Calculations on the silyl-transfer reaction RuCl₄ + SiH₂Cl₂ → Ru(SiHCl₂)Cl₃ + HCl in the gas phase with ωB97M-V//ωB97X-D3(BJ) (remark: not checked against measurements; a ground state's spin is unsure; part of the path wasn't followed, so the barrier may be higher) yield an activation enthalpy at 298 K (from separated reactants, singlet path) of 83.1 kJ/mol.
With DD-PBE0 on r2SCAN+rVV10 geometries, we obtain for a rutile (100) TiO₂/ZrO₂ SL (7/1 cation-layer period, stress-free, P2 symmetry) (remark: not checked against measurements; the rutile cell can't hold a distortion that may lower it) a theoretical band gap of 3.11 eV.
Calculations on an In atom (with a share of the trapped electrons; neighbours O at 2.11, 2.12, 2.21, 2.48 and 2.48 Å; nearest metal In at 3.02 Å; 4.49 Å from the defect) at an O vacancy holding one H (charge -1; as H on metal; the missing O was bonded to 2 In, 1 Ga and 1 Zn; nearest metals Zn at 1.8 Å, Ga at 2.0 Å, In at 2.2 Å, In at 2.6 Å and In at 3.3 Å) in amorphous mixed oxide of indium, gallium and zinc in the atomic proportions 3:2:1 with r2SCAN (remark: a learned potential made the glass; it may ionize in a larger cell; metals trap two of the electrons, and in HSE06 such forms are almost never as stable as charge +1; includes a lasting rearrangement of the glass) yield a gain of s electrons in the atom's sphere (relative to the same atom without the defect) of 0.09.
With rev-vdW-DF2, we obtain for Ta(NtBu)(NEt2)3 adsorbed on bare TiN(111), ending in Ti (coverage 0.68 per nm², intact) (remark: the same calculation in r2SCAN+rVV10 missed its lab check; may include a change of the slab's magnetic state; at best metastable, as a reacted form is lower in r2SCAN+rVV10) an adsorption energy (negative if bound) of -3.19 eV.
Calculations on the oxygen–nitrogen-vacancy complex in the vicinity of the Si(001)–Si₃N₄ interface (0.3 Å into the a-Si₃N₄ from interface 1) with HSE06 (remark: one site in one model; the defect moves or rebonds away from this site; this method missed its lab check) yield an isotropic Si-29 hyperfine coupling of the atom with the most spin (charge state 0) of -385.8 MHz.
With r2SCAN, we obtain for WC (P-6m2) (WC-type structure, in biaxial tension in (11-20), equal strains in the plane, free along its normal) (remark: not checked against measurements; approximate; only a few wavevectors were tested) a true stress at the first instability (an elastic one) of 62.8 GPa and an engineering biaxial strain at the first instability of 10.2 %.
Calculations on an H atom (neighbours Ga at 1.65 Å (which has 3 O), Zn at 1.81 Å (3 O); nearest O at 2.81 and 2.81 Å) at an O vacancy holding one H (charge +1; as H on metal; the missing O was bonded to 1 Ga and 2 Zn; nearest metals Ga at 1.8 Å, Zn at 2.1 Å, Zn at 2.8 Å, Zn at 3.2 Å and Zn at 3.3 Å) in amorphous mixed oxide of indium, gallium and zinc in the atomic proportions 1:1:4 with LAK on r2SCAN geometries (remark: such values missed their lab check, which had only other elements; a learned potential made the glass) yield a quadrupole coupling C_Q of ²H of 0.067 MHz and a field-gradient asymmetry η of 0.29.
With harmonic transition-state theory on optB88-vdW//rev-vdW-DF2, we obtain for the elementary step H₂O* ⟶ OH* + H* on a Ru(101̄5) surface precovered with 2,3-dimethylbutadiene at 1.2 nm⁻² (1.69 nm² cell, dmbd: 2,3-dimethylbutadiene) (remark: the same calculation in rev-vdW-DF2 missed its lab check on clean surfaces' barriers; any barrier to entering the layer is left out) a log10 of the reaction probability per collision from the gas (300 °C, if the layer doesn't block it) of 0.0.